Crystal, Symmetry, Case, Method, Remark, Result
cubic tungsten mononitride (WN), Pm-3m, Cr_{i}, PBEsol on r²SCAN geometries, not checked against measurements, Cr defect formation energy (reference: elemental bulk Cr) -0.54 eV
orthorhombic zirconium disilicide (ZrSi2), Cmcm, "La_{Si}, most stable of the symmetry-inequivalent sites, chemical-potential limits from the pure elements or the onset of spontaneous vacancies, other compounds neglected", RPBE on r²SCAN geometries, not checked against measurements, "defect formation energy of dissolved La, Zr-rich chemical potentials, bulk La reference 2.54 eV; defect formation energy of dissolved La, Si-rich chemical potentials, bulk La reference 3.37 eV"
cubic Mo3Al, Pm-3n, "Nb_{Mo}, element-rich limits at μi = μi(pure element) or where a vacancy formation energy reaches zero, other compounds neglected", PBEsol on r²SCAN geometries, not checked against measurements, "defect formation energy of dissolved Nb, Mo-rich chemical potentials, bulk Nb reference -0.14 eV; defect formation energy of dissolved Nb, Al-rich chemical potentials, bulk Nb reference -0.46 eV"
trigonal divanadium nitride (V2N), P-31m, "Si_{N}, most stable of the symmetry-inequivalent sites, chemical-potential limits from the pure elements or the onset of spontaneous vacancies, other compounds neglected", r²SCAN, not checked against measurements, "defect formation energy of dissolved Si, V-rich chemical potentials, bulk Si reference 2.27 eV; defect formation energy of dissolved Si, N-rich chemical potentials, bulk Si reference 5.55 eV"
cubic ruthenium monoaluminide (RuAl), Pm-3m, "Hf_{Al}, element-rich limits at μi = μi(pure element) or where a vacancy formation energy reaches zero, other compounds neglected", r²SCAN, not checked against measurements, "defect formation energy of dissolved Hf, Ru-rich chemical potentials, bulk Hf reference -1.74 eV; defect formation energy of dissolved Hf, Al-rich chemical potentials, bulk Hf reference -0.32 eV"
W atom inserted into amorphous LaAlO3, -, "in charge state +2, EF = (E_VBM + E_CBM)/2, averaged over the most favourable site per cell", r²SCAN+rVV10 on r²SCAN geometries, not checked against measurements; a learned potential made the glass, formation energy in the W-rich limit (bulk W reference) 2.56 eV; solution energy relative to a free W atom -5.79 eV
hexagonal tungsten monocarbide (WC), P-6m2, "bound Br–vacancy pair, with the vacancy on the C site,, Br coordination: 6 W + 8 C, incl. E_f of the C vacancy, μ_Br from Br2(g), μ_C from elemental C", PBEsol on rescaled r²SCAN geometries, not checked against measurements, heat of solution without zero-point correction 5.43 eV; heat of solution with the ZPE correction calculated in r2SCAN 5.48 eV
hexagonal dipalladium silicide (Pd2Si), P-62m, "He_{i}, lowest-energy site, He coordinated by 9 Pd and 2 Si, host Si atoms pushed off their lattice sites, referenced to He gas", RPBE on rescaled r²SCAN geometries, not checked against measurements, heat of solution without zero-point correction 2.26 eV; heat of solution with the ZPE correction calculated in r2SCAN 2.34 eV
trigonal tungsten hemicarbide (W2C), P-31m, "Rh_{W}, element-rich limits at μi = μi(pure element) or where a vacancy formation energy reaches zero, other compounds neglected", RPBE on r²SCAN geometries, not checked against measurements, "defect formation energy of dissolved Rh, W-rich chemical potentials, bulk Rh reference 0.57 eV; defect formation energy of dissolved Rh, C-rich chemical potentials, bulk Rh reference 0.52 eV"
MoC, P-6m2, Zr on Mo's site, PBEsol on r²SCAN geometries, not checked against measurements, dissolution energy of Zr with elemental bulk Zr and Mo as reference states 0.90 eV
cubic cobalt disilicide (CoSi2), Fm-3m, "H_{i}, minimum-energy configuration, H uptake from H2 gas", RPBE on rescaled r²SCAN geometries, not checked against measurements, heat of solution without zero-point correction 0.98 eV; heat of solution with the ZPE correction calculated in r2SCAN 1.05 eV
cubic trinickel silicide (Ni3Si), Pm-3m, "Mn_{Ni}, element-rich limits at μi = μi(pure element) or where a vacancy formation energy reaches zero, other compounds neglected", r²SCAN, not checked against measurements, "defect formation energy of dissolved Mn, Ni-rich chemical potentials, bulk Mn reference 0.10 eV; defect formation energy of dissolved Mn, Si-rich chemical potentials, bulk Mn reference -0.48 eV"